Computed values

According to r2SCAN, P in place of Si at the coincidence-lattice heterointerface of C54 TiSi₂(001) and body-centred cubic Ta(110) (substituting for Si 1.1 Å from the interface plane, one solute atom per 1.18 nm², matched at 6:15 surface cells, rotated by 10.7°, Ta strained by 1.6% and 0.2%, with a the shortest axis and c the longest) (remark: not checked against measurements; an idealized interface, with no sites tried inside the Ta) has an energy change on moving the solute from a substitutional site in bulk TiSi₂ to the segregation site of -0.18 eV.
According to r2SCAN, Co_Ti at the coincidence-site interface between C54 TiSi₂(001) and 3C-SiC(111) terminated by Si (substituting on the most compressed Ti site, one solute atom per 0.59 nm², matched at 3:7 surface cells, rotated by 10.7°, SiC strained by 1.6% and 1%, with a the shortest axis and c the longest) (remark: not checked against measurements; an idealized interface, with no sites tried inside the SiC) has an energy change on moving the solute from a substitutional site in bulk TiSi₂ to the segregation site of -0.23 eV.
According to RPBE, the Si→Mn substitution at the coincident-site-lattice interface of C54 TiSi₂(001) and Ru(0001) (solute coverage of one atom per 0.79 nm², 1 surface cells matched to 3, twisted by 29.9°, Ru under 2% and 1.4% strain, shortest axis taken as a and longest as c) (remark: not checked against measurements; an idealized interface, with no sites tried inside the Ru) has a minimum segregation energy over all sites, relative to a substitutional site in bulk TiSi₂ (negative if bound) of -0.72 eV.
According to RPBE+D4, Co substituting for Ti at the coincidence interface of C54 TiSi₂(001) with two sheets of graphene (area per solute 0.59 nm², surface cells matched 1:4, θ = 0.1°, ε_graphene = -2.8% and -3.4%, a < b < c convention) (remark: not checked against measurements; an idealized interface, with no sites tried inside the graphene; its dispersion energy is unsure; its electronic state is unsure) has a minimum segregation energy over all sites, relative to a substitutional site in bulk TiSi₂ (negative if bound) of -0.75 eV.
At the r2SCAN level, tin substituted for silicon at the (131) twin boundary in C54-structured TiSi₂ (Si replaced by the solute 3.3 Å from the plane of the boundary, one solute every 0.73 nm², axes a, b, c in order of increasing length) (remark: not checked against measurements) shows an energy change on moving the solute from a substitutional site in bulk TiSi₂ to the segregation site of 0.01 eV.
According to r2SCAN, the Si→B substitution at the coincident-site-lattice interface of C54 TiSi₂(001) and 2H (wurtzite) AlN(000-1) with N termination (substituting on the most compressed Si site, one solute atom per 0.79 nm², matched at 4:9 surface cells, rotated by 0.1°, AlN strained by 2.5% and 1.9%, with a the shortest axis and c the longest) (remark: not checked against measurements; an idealized interface, with no sites tried inside the AlN; a lower, rearranged form isn't counted; the solute relaxes over 1 Å off that site) has an energy change on moving the solute from a substitutional site in bulk TiSi₂ to the segregation site of -0.51 eV.